trinickel silicide [Pm-3m], Pd replacing Si, chemical-potential range limited by precipitation of the pure elements or by vacancies forming spontaneously, without other compounds as competing phases by RPBE on r2SCAN geometries (remark: not checked against measurements) → dissolution energy of Pd from bulk Pd (Ni-rich) 1.04 eV, dissolution energy of Pd from bulk Pd (Si-rich) 2.74 eV
a shorted capacitor of tetragonal (P4mm) PbTiO3 (001) between O-ended IrO2(110) electrodes, 11 cation planes thick, ending in PbO, rutile IrO2 strained to fit the film, single domain, planes counted from the interface that the polarization points away from by r2SCAN+rVV10 (remark: not checked against measurements; an electrode reconstructed; an interface reacted) → out-of-plane component of the cation–anion relative polar displacement for cation layer 7 0.43 angstrom, out-of-plane component of the cation–anion relative polar displacement for cation layer 8 0.32 angstrom, out-of-plane component of the cation–anion relative polar displacement for cation layer 9 0.43 angstrom, out-of-plane component of the cation–anion relative polar displacement for cation layer 10 0.31 angstrom, out-of-plane component of the cation–anion relative polar displacement for cation layer 11 0.62 angstrom
V_O + 2 H near the a-Al2O3/a-SiO2 interface, 2.6 Å into the a-Al2O3 from interface 1 by r2SCAN (remark: one site in one model; one charge is only metastable; the passivant doesn't stay bonded at the defect; includes a wider rearrangement of the stack; the same calculation in HSE06 missed its lab check) → +3/+2 CTL referenced to the VBM of amorphous Al2O3 -0.85 eV
tetragonal lead titanate, Se replacing O, Wyckoff site 1b, CN = 1 (Ti), d_avg = 1.76 Å, elemental reservoirs by HSE06 (remark: not checked against measurements) → energy of defect formation with the Fermi level at the gap centre 3.87 eV, stable charge state q at midgap EF 0.00 e, formation energy at the VBM for charge state +1 3.15 eV, formation energy at the VBM for charge state 0 3.87 eV
gallium nitride [P6_3mc], struck Ga lattice atom, wurtzite, coordinated by 4 N, 192-atom supercell at 0 K, recoil direction about 3° from [11-20] and 33° from the direction to a bonded neighbor, impact parameter 0.2 Å with the Ga atom 3.2 Å ahead, single trajectory at a recoil energy of 74 eV by r2SCAN molecular dynamics (remark: the pseudopotentials are a few % off in the closest collision) → displacement of the primary knock-on atom from its lattice site at 651.34 fs 0.19 angstrom
pristine Cu2O(111), surface O atom (bonded to 3 Cu, and to Zn of the adsorbate; 0.3 Å below the adsorbate-free surface's top heavy atom) beside reacted ZnEt2 (split into C2H5Zn (on Cu and O) and C2H5O (with O from the slab, with no bond to the surface)), surface coverage 0.81 nm⁻² by HSE06 ΔSCF on r2SCAN+rVV10 geometries (remark: its lab check passed, but had no case like this; another termination may be more stable; the surface is metastable, as it has a lower form; includes a rearrangement of the slab; other products may be lower) → O 1s binding energy (referenced to the vacuum level of the adsorbate-free surface, calibrated to one measured line) 535.50 eV, O 1s core-level shift with respect to the substrate line -0.17 eV
PtSi [Pnma], free-standing 1.45 nm thick (010) film, 8 atomic layers, 300 K, current along [001] by PBEsol + non-self-consistent spin-orbit coupling on rescaled r2SCAN geometries (remark: not checked against measurements) → ballistic conductance divided by width (Gb/W) 6.02 G₀/nm, area-specific ballistic conductance G_bal/A 0.324 ×10¹⁵ S/m², bulk-normalized ballistic conductance per area 0.832, conductivity relative to bulk at the same constant relaxation time 0.465
amorphous In-Ga-Zn-O (In:Ga:Zn = 2:1:1), Ga atom (bonded to 5 O; 2.83 Å from the defect) at an O vacancy holding one H (charge -1; as H on metal; the missing O was bonded to 3 In and 1 Zn; nearest metals Zn at 1.7 Å, In at 1.9 Å, In at 2.0 Å, In at 2.4 Å and Ga at 3.7 Å) by r2SCAN (remark: such values missed their lab check; a learned potential made the glass; it may ionize in a larger cell; metals trap two of the electrons, and in HSE06 such forms are almost never as stable as charge +1) → ⁷¹Ga NMR quadrupolar coupling parameter C_Q -11.1 MHz, quadrupolar asymmetry 0.85
hydrogenated amorphous silicon (a-Si:H) containing 10% hydrogen (H12Si108 supercell), reaction Si-H + NH3 → Si-NH2 + H2 of one molecule with one Si-H bond, cleaving one typical 1.5 Å bond, attacked Si center with r_Si–H = 1.50 Å and r_Si–Si = 2.30/2.32/2.32 Å, leaving H coordinated by 1 Si by r2SCAN+rVV10 (remark: a learned potential made the glass; some cells of the glass have a lower form; the highest of 2 saddles) → ZPE correction to the TS energy (relative to the gas-phase molecule and the empty glass) 0.02 eV
hafnium carbide [Fm-3m], diffusion of interstitial Cl, in its equilibrium configuration Cl kicks out a host C atom and occupies its site by RPBE + harmonic transition-state theory on rescaled r2SCAN geometries and vibrations (remark: not checked against measurements; a lower path may have been missed; most of the impurity would be trapped at vacancies, so a measured diffusivity would be lower) → log₁₀[D(100 °C)/(m² s⁻¹)] -74.5, log₁₀[D(400 °C)/(m² s⁻¹)] -44.9, log₁₀[D(800 °C)/(m² s⁻¹)] -31.2, diffusion Ea (local Arrhenius slope, 400 °C) 4.91 eV, log₁₀ of the diffusivity prefactor in m²/s at 400 °C -8.1
Ge-doped polar orthorhombic Hf0.75Zr0.25O2 (Pca2₁) with Ge on 3.12% of cation sites, fully relaxed, one Hf23Zr8GeO64 SQS, lowest unconstrained polarization switching pathway found for 32 f.u. by r2SCAN+rVV10 (remark: not checked against measurements) → energy barrier for polarization reversal 40.0 meV per formula unit
clean (110) surface of copper, surface Cu atom (bonded to 7 Cu, and to Cl of the adsorbate; 0.1 Å above the adsorbate-free surface's top heavy atom; one of 4 alike) beside the adsorbed product of the step MoCl5 → MoCl4* + Cl*, surface coverage 0.93 nm⁻² by r2SCAN ΔSCF on r2SCAN+rVV10 geometries (remark: its lab check passed, but had no case like this; the product may have lower forms) → EB(Cu 2p3/2) (EF = 0, calibrated to one experimental line) 932.44 eV, Cu 2p3/2 core-level shift with respect to the substrate line -0.36 eV, Cu 2p3/2 BE shift from the substrate line (initial-state part only) -0.67 eV, final-state relaxation term in BE(Cu 2p3/2) − BE(substrate Cu 2p3/2) 0.31 eV
(110) surface of diamond covered with hydrogen except at the reaction site, reaction H(g) + SiH3* → SiH2* + H2(g) (abstraction by a radical) at a surface C atom, H on an adjacent C, 1.07 nm² surface cell by ωB97M-V//r2SCAN+rVV10 with a CCSD(T) cluster correction (remark: not checked against measurements) → reactant adsorption energy (negative if bound) 0.02 eV, energy of the separated products relative to the separated reactants -0.72 eV, product-complex energy relative to the separated reactants (products adsorbed, not yet desorbed) -0.79 eV, energy cost of desorbing the gaseous product from the surface 0.08 eV
Cl/Si0.5Ge0.5(100)-(2×1) with two Cl per dimer, one on each atom, Zn atom (in C2H5Zn; bonded to C, and to 2 Cl of the surface) of reacted ZnEt2 (split into C2H5ClZn (with Cl from the slab, on Cl) and C2H5 (on Ge)), surface coverage 0.82 nm⁻² by r2SCAN on r2SCAN+rVV10 geometries (remark: one random arrangement of the alloy; other products may be lower) → ground-state Bader charge of Zn 0.92 e, Bader charge of Zn with the core hole (hole charge included) 1.44 e, change in adsorbate Bader electron population from the ground state to the core-hole state (overestimates electron transfer) 0.28
H_i near the interface of Al0.25Ga0.75As grown pseudomorphically on GaAs(001), in the GaAs, 7.0 Å from interface 2, relaxed at charge +1 with bonds to 1 As + 1 Ga and at charge -1 with bonds to 1 Ga by TASK (remark: one site in one model; its depth differs with its charge; the same calculation in HSE06 missed its lab check) → trap energy ET − EV for the +1/-1 transition, with respect to the GaAs valence band 0.78 eV
monoclinic zirconia, Ni replacing Zr, charge +1, spin 1/2, about C1 symmetry, nucleus: O with 3 Zr at 2.05 to 2.19 Å, 2.83 Å from the atom with the most spin by DD-PBE0 on HSE06 geometries (remark: a lower, rearranged state exists) → a_iso(¹⁷O) -5.53 MHz, electron–nuclear dipolar coupling constant T for ¹⁷O (A∥ = A_iso + 2T) -5.39 MHz, ¹⁷O NQCC 0.99 MHz, Voronoi atomic spin population ρ 0.029 electrons
baddeleyite-type hafnium oxide, complex formed by La replacing Hf and Nb replacing Hf, charge -1, spin 1/2, about C1 symmetry, nucleus: Nb with 7 O at 1.97 to 2.27 Å, part of the defect and with the most spin by PBEsol on HSE06 geometries → Voronoi atomic spin population ρ 0.665 electrons
orthorhombic antimony selenide, I replacing Se, at the 4c position, 3 × Sb at ⟨d⟩ = 2.76 Å by r2SCAN+rVV10 with HSE06 band edges (remark: a lower state may be missing; this method missed its lab check) → highest stable charge q 1 e, minimum stable charge q_min -1 e
an O vacancy near the interface of HfO2/SiO2 on Si(001), 0.3 Å into the Si from interface 1, the upper (001) face of Si against SiO2, total charge 0, reaction: Si-Si + H2O → Si-OH + H-Si by HSE06 (remark: one path at one site in one model; the molecule starts bonded to another atom; not checked against measurements) → Ea (forward) 3.32 eV, total-energy change from initial to final state 1.68 eV
amorphous InGaZnO4 surface model (OH coverage = 6.9 nm⁻²), band of the O-H stretch of weakly hydrogen-bonded OH bonded to Ga (one mode per cell) at the reacting site after the step O-HfCl3* + H2O → O-HfCl2(OH)* + HCl (earlier: HfCl4 binds at O-H and loses Cl as HCl), A_cell = 1.2 nm² by rev-vdW-DF2 (remark: one small patch, and a learned potential made the glass; other bonds also changed, which the equation doesn't show; the product may have lower forms) → average bond length for the stretching mode 0.979 angstrom
reaction Al(C2H5)3* → Al(C2H5)2* + C2H5* on Al-terminated γ-TiAl(110) precovered with 8.8 Cl per nm², lateral cell area: 1.37 nm² by harmonic transition-state theory on r2SCAN+rVV10//rev-vdW-DF2 (remark: the same calculation in rev-vdW-DF2 missed its lab check on clean surfaces' barriers; the surface itself rearranges; counts from the reactant's rearranged layer; the top may be too high, as its layer is in a higher form than the reactant's; the search may have missed a lower arrangement of the layer; may include a further rebuilding of the surface; the layer is metastable; any barrier to entering the layer is left out; the slab's lower magnetic state isn't used; may be too fast, as any rise to the separated fragments isn't counted) → log10 of the reactive sticking probability at 300 °C, assuming no blocking by the layer -4.6
the reaction Rh(MeCp)* → Rh(cyclo[C(CH2)CHCHCHCH])* + H* on Rh(100) by RPBE//rev-vdW-DF2 (remark: this method puts whole depositions too far uphill; a ligand is bound by another atom than usual; an adsorbate's ring lies on the surface, and has nearly left its metal) → ΔE of reaction with adsorbates at infinite separation -0.38 eV
a-InGaO (In:Ga = 1:2), O atom (bonded to 1 In and 2 Ga at 1.94 to 2.19 Å), sample 3, generated by quenching, no defect introduced by r2SCAN (remark: such values missed their lab check; a learned potential made the glass) → electric quadrupole coupling constant C_Q of the O-17 nucleus 2.98 MHz, quadrupolar asymmetry 0.84
a-GaZnO (Ga:Zn = 1:5), O atom (bonded to 1 Ga and 2 Zn; 2.73 Å from the defect) at interstitial H (charge -1; as H on metal; nearest metals Zn at 1.6 Å, Zn at 1.7 Å, Zn at 2.5 Å, Zn at 3.0 Å and Ga at 3.0 Å) by r2SCAN (remark: not checked against measurements; a learned potential made the glass; usually not the lowest form at this charge; includes a lasting rearrangement of the glass; without the cell's charged background, about 0.2 eV higher per unit of positive charge; with the core hole its sign may differ) → O 1s BE shift (initial state only) vs. mean O BE of the defect-free film -0.13 eV, O 1s binding energy shift in the initial-state approximation, relative to the same atom without the defect -0.18 eV